First-principles data

GaAs, Cr_Ga center, global-minimum configuration found for each charge state by DFT-HSE06 → minimum principal component of the elastic dipole tensor for q = 0 (positive = expansive) -1.9 eV, intermediate eigenvalue of the elastic dipole tensor in charge state 0 (positive for lattice expansion) -1.4 eV, highest principal component of the elastic dipole tensor, P_max (charge state 0, positive for expansion of the host) 4.9 eV
Zn2SnO4 (P4122) with Hf on 3.12% of the Zn sites (7.7×10²⁰ cm⁻³), periodic array of neutral dopants, site beside 6 O, at the undoped r2SCAN lattice, no spin-orbit coupling by TASK on r2SCAN geometries (remark: the same calculation in HSE06 missed its lab check) → E_F − E_V 4.086 eV, optical band gap widening 1.190 eV, optical effective mass of electrons m*_opt 0.494 m0, unscreened plasma frequency 2.08 eV
amorphous In-Ga oxide (In:Ga = 1:5), O atom (bonded to 3 Ga; 2.82 Å from the defect) at an O vacancy holding one H (charge -1; as H on metal; the missing O was bonded to 3 Ga; nearest metals Ga at 1.9 Å, Ga at 2.1 Å, Ga at 2.2 Å, Ga at 3.2 Å and Ga at 3.3 Å) by HSE06 on r2SCAN geometries (remark: such values missed their lab check; a learned potential made the glass; metals trap two of the electrons, and in HSE06 such forms are almost never as stable as charge +1) → C_Q (e²qQ/h) of ¹⁷O 4.98 MHz
clean, distorted cubic TaN(100) surface, C atom (bonded to 3 H and Ga, and to Ta of the surface; one of 2 alike) of intact adsorbed GaMe3, adsorption density 0.65 nm⁻² by r2SCAN on r2SCAN+rVV10 geometries (remark: the thin slab distorts; the surface is metastable, as it has a lower form) → ground-state q_Bader(C) -0.47 e, Bader charge of C with the core hole (hole charge included) -1.26 e, increase in the adsorbate's Bader electron population with the core hole (an overestimate of the charge transfer) 0.40
amorphous In-Ga-Zn-O (In:Ga:Zn = 4:1:1), In atom (bonded to 6 O; 2.75 Å from the defect) at interstitial H (charge -1; as a hydroxyl; nearest metals In at 2.5 Å, In at 2.7 Å, In at 2.8 Å, In at 3.2 Å and In at 3.3 Å) by HSE06 on r2SCAN geometries (remark: such values missed their lab check, which had only other elements; a learned potential made the glass; metals trap two of the electrons, and in HSE06 such forms are almost never as stable as charge +1; includes a lasting rearrangement of the glass) → ¹¹⁵In C_Q 224 MHz
amorphous In-Ga-Zn-O (In:Ga:Zn = 2:3:1), O atom (bonded to 4 In; 3.74 Å from the defect) at interstitial H (charge -1; as H on metal; nearest metals In at 1.8 Å, Zn at 1.9 Å, Ga at 2.3 Å, In at 2.6 Å and In at 3.5 Å) by LAK on r2SCAN geometries (remark: such values missed their lab check; a learned potential made the glass; usually not the lowest form at this charge; includes a lasting rearrangement of the glass; the sign means little, as η is near 1) → C_Q (e²qQ/h) of ¹⁷O -3.41 MHz
polar orthorhombic (Pca21) HfO2 with Ca on 3.12% of the cation sites and Mo on 3.12% of the cation sites, stress-free, one quasi-random Hf30CaMoO64 cell, uniform polarization reversal with oxygen crossing the cation planes, through Pbcm by DFT-PBEsol (remark: the same calculation in r2SCAN+rVV10 missed its lab check; real films switch at far lower fields) → intrinsic E_c from the steepest slope of the path (forward) 19.4 MV/cm, ideal coercive field from the steepest point of the switching energy profile, backward 20.5 MV/cm
wet chemical oxidation of the Si-Ge bond in SiGe (cluster model Si(GeH3)(OH)2-GeH3) by HO2⁻ in water, multistep oxidation pathway, [etchant] = 1 M, without additional explicit water by ωB97M-V/SMD//B3LYP-D4 (remark: this method missed its lab check; with so few waters the separated reactants lie too high, so the etchant seems too reactive) → Gibbs free energy of the reactant complex relative to the separated reactants at 25 °C -27.1 kJ mol⁻¹, G(TS1) − G(separated reactants) for Si–O bond formation with H transfer at 25 °C 3.6 kJ mol⁻¹, G(adduct intermediate) − G(separated reactants) at 25 °C -40.1 kJ mol⁻¹, Gibbs energy at 25 °C of the 2nd TS (forming bond Ge–O, breaking bonds Si–Ge and O–O, one hydrogen transfer) minus that of the separated reactants -16.5 kJ mol⁻¹, free energy of the product complex with respect to the isolated reactants at 25 °C -498.1 kJ mol⁻¹
clean iridium (111) surface, ordered monolayer of the phosphonic acid C6H2F5O3P (R-PO(OH)2 → RPO3H* + ½ H2, R = pentafluorophenyl), molecules packed at 3.93 per nm², 2 to a cell by BEEF-vdW on rev-vdW-DF2 geometries (remark: not checked against measurements) → work function Φ of the uncoated substrate 5.71 eV
hexagonal La2O3 (P-3m1), C on O's site, net spin 2 μB at charge +2 and 1 μB at charge +1 by DFT-r2SCAN (remark: one charge is never the lowest (negative U); such values missed their lab check) → reorganization energy in charge state +2, from the optimized geometry of charge state +1 0.96 eV, Huang–Rhys factor for lattice relaxation after the charge-state change +1 → +2, evaluated in charge state +2 31, effective phonon energy ħΩ in charge state +2, along the +2/+1 configuration coordinate 25 meV, reorganization energy in charge state +1, from the optimized geometry of charge state +2 0.96 eV, Huang–Rhys factor for lattice relaxation after the charge-state change +2 → +1, evaluated in charge state +1 32, effective phonon energy ħΩ in charge state +1, along the +2/+1 configuration coordinate 24 meV
bare p(2×2) buckled-dimer (100) surface of germanium modified by adding 7.8 fluorine atoms per square nanometer, recoil ejection of F from the surface, single recoil event of 5.425 eV, outermost F knocked outward at 0° to the surface normal, 1 F-Ge bond to the substrate, 1.28 nm² supercell at 0 K by r2SCAN molecular dynamics → kinetic energy of F along the surface normal at t = 7.7 fs 3.78 eV, kinetic energy of F along the surface normal at t = 17.56 fs 2.06 eV, kinetic energy of F along the surface normal at t = 31.03 fs 1.14 eV, kinetic energy of F along the surface normal at t = 45.42 fs 0.76 eV, kinetic energy of F along the surface normal at t = 64.99 fs 0.56 eV
amorphous GeS2, one NH3 molecule, at one cell's bottleneck, centred 2.59 Å from the nearest atom of the undisturbed glass, closest contact H to S 2.41 Å by PBE0-D3(BJ) on r2SCAN+rVV10 geometries (remark: not checked against measurements; a learned potential made the glass; one of the path's saddles is unconfirmed, so the barrier may be too low; a lower path may be missing) → permeation barrier (highest point on the lowest-barrier path through the glass, relative to the free gas) 0.09 eV, energy barrier for diffusion along the easiest path through the glass (highest point minus lowest-energy site) 1.10 eV
zinc-blende InP (F-43m), O on P's site next to P on In's site, charge +3, C3v symmetry, local vibrational mode: the highest of 5 found about its light atoms, mainly a stretch of P-O by HSE06 at r2SCAN's lattice → vibrational wavenumber in the harmonic approximation using a cell with 64 sites and a single k point 1112 1/cm
Al at the coincidence interface of Mo(110) with Ti(0001), one solute atom per 1.05 nm², matched at 15:14 surface cells, rotated by 0.4°, Ti strained by 1.4% and -0.6% by RPBE (remark: the same calculation in r2SCAN missed its lab check; an idealized interface, with no sites tried inside the Ti; the partner has distorted; a lower, rearranged form isn't counted; may depend strongly on the coverage; the host has moments that may be an artifact) → Δ(2γ_int) per solute atom in the Rice-Wang model, solute on the Mo fracture surface (negative = embrittling) -0.37 eV
amorphous In-Ga-Zn-O (In:Ga:Zn = 1:1:2), O atom (of a hydroxyl; neighbours Zn at 1.90 Å (which has 4 O), Zn at 2.03 Å (4 O), Zn at 2.19 Å (4 O); H at 1.001 Å; 1.0 Å from the defect) at interstitial H (charge -1; as a hydroxyl; nearest metals Zn at 2.4 Å, Zn at 2.5 Å, Zn at 2.6 Å, Zn at 2.7 Å and In at 2.8 Å) by HSE06 ΔSCF on r2SCAN geometries (remark: a learned potential made the glass; it may ionize in a larger cell; metals trap two of the electrons, and in HSE06 such forms are almost never as stable as charge +1; without the cell's charged background, about 0.2 eV higher per unit of positive charge) → O 1s core-level binding energy shift relative to the O average in the defect-free film 0.41 eV
hydroxylated β-Ga2O3(010), with 5.8 terminal OH and 5.8 bridging OH per nm², reaction O-H* + Zr(NMe2)4 → O-Zr(NMe2)3* + HNMe2 (first ligand exchange), 1.37 nm² cell by r2SCAN+rVV10 (remark: a surface atom is also pulled from its site; other bonds change too) → ZPE contribution to the overall reaction energy, with reactants and products both at infinite separation 0.02 eV
decomposition of surface-bound SiH(CH3)3 to surface-bound Si(CH3)3 and H on Mo(110) with 10.7 coadsorbed F atoms per nm², surface cell area 1.12 nm² by optB88-vdW//rev-vdW-DF2 (remark: the same calculation in rev-vdW-DF2 missed its lab check on clean surfaces' barriers; the layer rearranges into a higher form than its reference, and a lower one may exist; the layer has a lower arrangement that the search missed) → forward activation barrier from the adsorbed reactant 0.27 eV
ferroelectric orthorhombic HfO2, Ta_Hf center, charge -1, spin 1, about C1 symmetry, nucleus: O with 3 Hf at 2.11 to 2.22 Å and 1 Ta at 2.19 Å, 2.19 Å from the atom with the most spin by DFT-HSE06 (remark: the electron may be partly the host's own) → ¹⁷O A-tensor eigenvalue of smallest magnitude 0.33 MHz, principal component of A(¹⁷O) with the second-largest magnitude -3.13 MHz, oxygen-17 hyperfine interaction tensor eigenvalue farthest from zero 4.92 MHz, A_iso^core(¹⁷O) 1.43 MHz
amorphous In-Ga-Zn oxide (In:Ga:Zn = 3:2:1), Ga atom (bonded to 5 O; 3.95 Å from the defect) at an O vacancy holding one H (charge -1; as H on metal; the missing O was bonded to 2 In and 1 Ga; nearest metals Ga at 1.7 Å, In at 1.8 Å, In at 2.2 Å, Ga at 3.1 Å and Ga at 3.4 Å) by LAK on r2SCAN geometries (remark: such values missed their lab check; a learned potential made the glass; it may ionize in a larger cell; metals trap two of the electrons, and in HSE06 such forms are almost never as stable as charge +1) → C_Q(⁷¹Ga) 18.0 MHz
IrAl3 (P63/mmc), Na3As-type structure, in tension along [2-1-10], other stresses relaxed by DFT-r2SCAN (remark: not checked against measurements; approximate; only a few wavevectors were tested) → Cauchy stress at the first lattice instability (soft-phonon type) 6.46 GPa, tensile engineering strain at first instability 4.2 %
reaction Al(CH3)2ClI* → Al(CH3)2Cl* + I* on Al-terminated D023-ZrAl3(110) by RPBE//rev-vdW-DF2 (remark: this method puts whole depositions too far uphill) → ΔE_rxn (species adsorbed separately) -0.35 eV
cubic InAl3As4 (P-43m, #215), Pd_In center, chemically ordered alloy, elemental reservoirs (Δμ_i = 0 for all species) by DFT-HSE06 (remark: a hybrid suits this metal reservoir poorly; not checked against measurements) → formation energy at the VBM for charge state -3 6.43 eV
CH3NH2 adsorbed on the Al/Cu-terminated (101) surface of θ-CuAl2 by RPBE//rev-vdW-DF2 (remark: the same calculation in rev-vdW-DF2 missed its lab check on binding energies) → Gibbs adsorption energy within the harmonic approximation at 200 °C and 10 Pa 0.67 eV, Gibbs adsorption energy within the harmonic approximation at 300 °C and 10 Pa 0.91 eV, Gibbs adsorption energy within the harmonic approximation at 400 °C and 10 Pa 1.14 eV
aqueous reaction Si(NH2)3-NHSi(OH)3 + HF + H3O⁺ (Si–N cleavage, silicon nitride cluster model), 1 M pre-complexed etchant, +3 explicit H2O, associative route by LC-ωPBE-D3(BJ)/SMD//B3LYP-D4 (remark: this method missed its lab check; probably overstates the barrier, as another protonated group would leave first; ωB97M-V's Si-N barriers are far below those from measured etch rates) → Gibbs energy of activation at 25 °C taken as the largest increase from the reactants or any preceding minimum 56.2 kJ mol⁻¹, log10 of the reaction rate per bond in 1/s from the Eyring equation at 25 °C with the preassociated etchant complex at 1 M 3.0
V-for-Ni substitution in amorphous Ni60Nb40, averaged over sites by DFT-r2SCAN (remark: a learned potential made the glass) → net Bader charge of V 0.46 e, volume assigned to vanadium by Bader partitioning of the charge density 11.8 Å^3, atomic magnetic moment of V 0.6 μ_B, shortest interatomic distance from V 2.36 Å
interstitial Ru in amorphous Sc2O3, q = +4, average of the lowest-energy sites of the cells by DFT-r2SCAN (remark: a learned potential made the glass) → net Bader charge of Ru 1.78 e, net spin moment 2 μ_B
reactant adduct in the vapor-phase ligand-exchange step Sc(C2H5)2Br + Zn(C2H5)2 → Sc(C2H5)3 + Zn(C2H5)Br, singlet state by ωB97X-D3(BJ) → entropy relative to the separated reactants at 298 K and 1 bar -211.3 J/(mol K), Sc···Zn separation in the additional bonding contact between the reactants 2.61 Å, Mayer bond order of the additional Sc–Zn bond between the two reactants 0.15, Sc···C separation in the additional bonding contact between the reactants 2.62 Å, Mayer bond order of the additional Sc–C bond between the two reactants 0.20, C···Zn separation in the additional bonding contact between the reactants 2.19 Å
gaseous AlCpMe2, name: (cyclopentadienyl)dimethylaluminium by binary-encounter-Bethe (BEB) theory on G0W0 levels//ωB97X-D3(BJ) (remark: this method missed its lab check) → maximum total ionisation cross section by electron impact 21.9 Å²
trigonal Ni2Al3 (P-3m1, #164), randomly distributed substitutional C on Ni sites, c = 6.0/100 per lattice site, or 15% relative to Ni sites only by r2SCAN on PBEsol geometries (remark: many defects may have changed form on relaxing; a cell changed shape, which a film might not allow) → N(E_F) 0.28 states/(eV atom)
interstitial H in amorphous In-Sn-Zn oxide (In:Sn:Zn = 1:1:1), charge -1, as a hydroxyl whose O is bonded to Zn at 1.91 Å, In at 2.25 Å, with the next O 1.62 Å from H by DFT-r2SCAN (remark: a learned potential made the glass; this method's wavenumbers just missed their lab check) → calculated harmonic O-H stretch frequency 3052 1/cm, R_O-H 0.995 Å, H Bader charge 0.61 e
Fe_3 on bare CoSi2(111) terminated by a Si-Co-Si trilayer, lowest in energy among the flat-lying isomers by r2SCAN+rVV10 (remark: the flat form isn't level) → minimum Fe-Fe interatomic distance in the cluster 2.46 Å, closest contact with a surface Co atom 2.26 Å, q_B(cluster) 0.69 e, sum of the Hirshfeld spin moments of the cluster atoms 8.2 μ_B, E_adh (vs. isolated cluster at its as-adsorbed geometry, positive if bound) 11.45 eV
amorphous In2O3, O atom (neighbours In at 2.15 Å (which has 5 O), In at 2.16 Å (6 O), In at 2.25 Å (4 O), In at 2.34 Å (5 O); 2.33 Å from the defect) at an O vacancy (charge 0; the missing O was bonded to 4 In; nearest metals In at 1.7 Å, In at 2.2 Å, In at 2.3 Å, In at 2.6 Å and In at 3.8 Å) by LAK ΔSCF on r2SCAN geometries (remark: not checked against measurements; a learned potential made the glass; it may ionize in a larger cell; includes a lasting rearrangement of the glass) → O 1s core-level binding energy shift relative to the O average in the defect-free film 0.12 eV